Simulation summary

Calculations on the reaction CHC(C)O* + O* → CC(C)O* + OH* on the Ru(10-15) surface with rev-vdW-DF2 yield a C-H distance in the transition state (breaking bond) of 1.47 Å, a H-O distance in the transition state (forming bond) of 1.24 Å, a magnitude of the transition state's imaginary frequency (rigid slab) of 1640 cm-1, a net Bader charge on the adsorbate in the transition state of -1.97 e and a zero-point correction to the forward barrier of -0.17 eV. Calculations on CH2C(CH)CH2(a) → CH2C(C)CH2(a) + H(a) on the Mo(111) facet with rev-vdW-DF2 yield a C-H distance in the transition state (breaking bond) of 1.35 Å, a magnitude of the transition state's imaginary frequency (rigid slab) of 206 cm-1, a net Bader charge on the adsorbate in the transition state of -1.55 e and a zero-point correction to the forward barrier of -0.16 eV. With rev-vdW-DF2, we obtain for the reaction CHCOH* → CCOH* + H* on Ir(211) a C-H distance in the transition state (breaking bond) of 1.51 Å, a magnitude of the transition state's imaginary frequency (rigid slab) of 791 cm-1, a net Bader charge on the adsorbate in the transition state of -0.40 e and a zero-point correction to the forward barrier of -0.15 eV. Calculations on CCHCHCHCHO(a) → CCHCHCHCO(a) + H(a) on the Rh(211) facet with rev-vdW-DF2 yield a C-H distance in the transition state (breaking bond) of 1.54 Å, a magnitude of the transition state's imaginary frequency (rigid slab) of 715 cm-1, a net Bader charge on the adsorbate in the transition state of -0.82 e and a zero-point correction to the forward barrier of -0.16 eV. With rev-vdW-DF2, we obtain for bond scission in adsorbed C2H4 yielding CH2CH* + H* on the Si/Ti-terminated (131) plane of the C54 polymorph of TiSi2 (Miller indices for a < b < c) (remark: the barrier may be too low, as DFT didn't follow the whole path) a C-H distance in the transition state (breaking bond) of 1.52 Å, a magnitude of the transition state's imaginary frequency (rigid slab) of 623 cm-1, a net Bader charge on the adsorbate in the transition state of -1.23 e and a zero-point correction to the forward barrier of -0.15 eV.